With TASK, we obtain for Li5CuO4 in C2/m an electron effective mass of 1.33 electron masses.
With DFT (PBEsol), we obtain for ordered Ta₀.₇₅Nb₀.₂₅As in C2, #5 (remark: without LO-TO splitting) a highest zone-center phonon of 297 cm⁻¹.
Calculations on RbLiMgSe2 in I-4m2 with DFT (PBEsol) yield a long-wavelength refractive index (mean over directions) of 2.084 and a birefringence (extraordinary less ordinary index) of -0.080.
With DFT-LDA, we obtain for CuPd₃Fe₂ in P4/mmm, #123 a magnetic moment of 1.15 μB per atom.
With r2SCAN meta-GGA, we obtain for InWO₄ in Cmmm, #65 (ε_biax = +2% in the (001) plane) a volume of 12.3 Å³ per atom.
With r²SCAN+rVV10, we obtain for GaMnInF₆ in P312, #149 a volume of 16.1 Å³ per atom.
Calculations on AlInSe₃ in R3c, #161 with DFT (PBEsol) yield a volume of 22.7 Å³ per atom.
With DFT-LDA, we obtain for CdNiCo₂N in P4/mmm, #123 (using the Co₂NiZnN cell parameters) a magnetic moment of 0.23 μB per atom.
Calculations on InIr₂Ta in I4/mmm, #139 with r2SCAN meta-GGA yield a volume of 16.2 Å³ per atom.
With HSE06 hybrid DFT, we obtain for RhMo in P4/mmm, #123 (remark: without LO-TO splitting) a highest zone-center phonon of 194 cm⁻¹.
Calculations on ordered Ca₀.₅Sr₀.₅F in R3̄m, #166 with r2SCAN meta-GGA yield a formation energy of -2.99 eV per atom.
Calculations on PtSe2I6 in P-1 with HSE06+D3(BJ) (remark: doubtful) yield a hole mass (harmonic mean over directions) of 0.545 m_e.
With PBE0, we obtain for NiBa₂N₂ in Fmmm, #69 a magnetic moment of 0.00 μB per atom.
Calculations on RhVTa₂ in P4/mmm, #123 with HSE06 hybrid DFT yield a volume of 15.6 Å³ per atom.
Calculations on NbHf₂Si in P4/mmm, #123 with PET-OMAD-S (machine-learned potential) yield an elastic constant C44 of 58.28 GPa, a Poisson's ratio (Hill average) of 0.344, a longitudinal speed of sound in a polycrystal of 4.163 km/s, a transverse speed of sound in a polycrystal of 2.033 km/s and an elastic Debye temperature of 258.6 K.
With PET-OMat-S (machine-learned potential), we obtain for ScLaN₂ in P3m1, #156 a volume of 14.9 Å³ per atom.